DFT results

formula & system & theory & remark & result \\
\hline
OH-terminated α-cristobalite SiO2(101) with 4.9 single Si-OH groups per nm² & band of the O-H stretch of weakly hydrogen-bonded OH bonded to Si (the higher in wavenumber of 2 such; one mode per cell) at the reacting site after the step O-H* + MoCl5 → O-MoCl4* + HCl, supercell cross-section 1.6 nm² & GGA-PBEsol & not checked against measurements; the product may have lower forms & IIR per cell (E ⊥ surface) 6.3 km/mol \\
bare Si(100), with buckled dimers (p(2×2)) & band of the Si-Si stretch of Si bonded to three C and Si (mixed with the motion of the slab's own bonds; one mode per cell) at the reacting site after the step SiMe3Cl → SiMe3* + Cl*, 1.2 nm² cell & rev-vdW-DF2 & not checked against measurements; the product may have lower forms & IIR per cell (E ⊥ surface) 0.4 km/mol \\
amorphous InGaZnO4 surface model (OH coverage = 6.9 nm⁻²) & band of the torsion of CH3 bonded to C (2 modes per cell) at the reacting site before the step O-SiH2(NHtBu)* + H2O → O-SiH2(OH)* + tBuNH2 (earlier: SiH2(NHtBu)2 binds at O-H and loses NHtBu as tBuNH2), supercell cross-section 1.2 nm² & r²SCAN+rVV10 & not checked against measurements; one small patch, and a learned potential made the glass & IIR per cell (E ⊥ surface) 0.0 km/mol \\
bare (110)-oriented Mo & band of the antisymmetric C-H stretch of CH3 bonded to Al and Mo (one mode per cell) at the reacting site after the step AlMe3 → AlMe2* + Me*, supercell cross-section 1.1 nm² & rev-vdW-DF2 & not checked against measurements; the product may have lower forms & IIR per cell (E ⊥ surface) 0.1 km/mol \\
hydroxylated α-Al2O3(0001), with 15.3 bridging OH per nm² & band of the antisymmetric Si-C stretch of CH3 bonded to Si (mixed with the Al-O stretch of OH bonded to two Al; 2 modes per cell) at the reacting site before the step O-SiMe3* + Al2Me6 → O-Al2Me5* + SiMe4 (earlier: SiMe3(NMe2) binds at O-H and loses NMe2 as HNMe2), 1.4 nm² cell & rev-vdW-DF2 & not checked against measurements & IIR per cell (E ⊥ surface) 14 km/mol \\
bare Cu(111) & band of the antisymmetric Si-C stretch of CH3 bonded to Si (mixed with the rock of CH3 bonded to Si; 2 modes per cell) at the reacting site after the step SiMe3(NMe2) → SiMe3* + NMe2*, 0.9 nm² cell & GGA-PBEsol & not checked against measurements; the product may have lower forms & IIR per cell (E ⊥ surface) 0.0 km/mol \\
AlN(10-10), with one F on each top Al and one H on each top N & band of the antisymmetric Al-N stretch of NH bonded to three Al (7 modes per cell), 0.9 nm² cell & rev-vdW-DF2 & not checked against measurements & IIR per cell (E ⊥ surface) 2.6 km/mol \\
clean Ge(100)-p(2×2) with buckled dimers & band of the antisymmetric deformation of CH3 bonded to C (mixed with the antisymmetric deformation of CH3 bonded to N; scissor of CH2 bonded to C and N; 9 modes per cell) at the reacting site after the step Hf(NEtMe)4 → Hf(NEtMe)3* + NEtMe*, supercell cross-section 1.3 nm² & GGA-PBEsol & not checked against measurements; another conformer than in r2SCAN+rVV10; the product may have lower forms; rough, from few k-points & IR intensity per cell summed over both in-plane directions 370 km/mol \\
β-Si3N4(0001) covered with OH (6.0 nm⁻²) and NH (6.0 nm⁻²) & band of the bend of NH bonded to two Si (mixed with the antisymmetric Si-N stretch of NH bonded to two Si; one mode per cell) at the reacting site after the step O-H* + SiMe3(NMe2) → O-SiMe3* + HNMe2, supercell cross-section 1.5 nm² & rev-vdW-DF2 & not checked against measurements; the product may have lower forms & IIR per cell (E ⊥ surface) 15 km/mol \\
OH-covered monoclinic HfO2(-111) (2.3 terminal OH nm⁻², 2.3 bridging OH nm⁻²) & band of the O-H stretch of hydrogen-bonded OH bonded to two Hf (one mode per cell) at the reacting site before the step O-H* + O-Hf(OH)3* → (O)2Hf(OH)2* + H2O (earlier: HfCl4 binds at O-H and loses Cl as HCl, then H2O replaces the grafted group's Cl with OH, releasing HCl (three times)), supercell cross-section 1.3 nm² & rev-vdW-DF2 & not checked against measurements & IIR per cell (E ⊥ surface) 31 km/mol \\
ZnO(0001) (wurtzite, hydroxylated, bridging OH 5.6/nm²) & band of the bend of OH bonded to Mo and Zn (mixed with the Mo-O stretch of OH bonded to Mo and Zn; the lower in wavenumber of 2 such; one mode per cell) at the reacting site after the step O-H* + MoO2Cl2 → O-MoO2Cl* + HCl, supercell cross-section 1.1 nm² & rev-vdW-DF2 & not checked against measurements; the slab has an unscreened polarization field; the product may have lower forms & IIR per cell (E ⊥ surface) 19 km/mol \\
bare (110)-oriented W & band of the symmetric C-H stretch of CH3 bonded to C (one mode per cell) at the reacting site after the step EtSH → SEt* + H* (EtSH dissociates at a bond to H), supercell cross-section 1.1 nm² & GGA-PBEsol & not checked against measurements; the product may have lower forms & IIR per cell (E ⊥ surface) 4.2 km/mol \\
hydroxylated (111) surface of bixbyite Y2O3 with a bridging OH density of 3.1 nm⁻² & band of the Si-O stretch of O bonded to Si and two Y (one mode per cell) at the reacting site after the step O-H* + SiMe3(NMe2) → O-SiMe3* + HNMe2, supercell cross-section 1.9 nm² & GGA-PBEsol & not checked against measurements; the product may have lower forms; rough, from few k-points & IR intensity per cell summed over both in-plane directions 130 km/mol \\
bare MgO(100) & band of the antisymmetric N-C stretch of CH3 bonded to N (one mode per cell) at the reacting site after the step SiMe3(NMe2) → SiMe3* + NMe2*, 1.4 nm² cell & HSE06-D3(BJ) & not checked against measurements; the product may have lower forms & IIR per cell (E ⊥ surface) 0.0 km/mol \\
bare (0001)-oriented Ru & band of the C-O stretch of CO bonded to Ru (mixed with the C-O stretch of CO bonded to W; 2 modes per cell) at the reacting site after the step W(CO)5* → W(CO)4* + CO* (earlier: W(CO)6 dissociates at its bond to CO), supercell cross-section 1.0 nm² & rev-vdW-DF2 & not checked against measurements; the product may have lower forms & IIR per cell (E ⊥ surface) 12 km/mol \\
Ir(111)-(2×2)-O (fcc hollow, 1/4 ML) & band of the Ru-C stretch of CH bonded to two C and Ru (mixed with the skeletal bend at CH bonded to two C and Ru; one mode per cell) at the reacting site after the step RuCp2 → Ru(C5H5)* + C5H5*, supercell cross-section 1.0 nm² & GGA-PBEsol & not checked against measurements; the product may have lower forms & IIR per cell (E ⊥ surface) 0.0 km/mol \\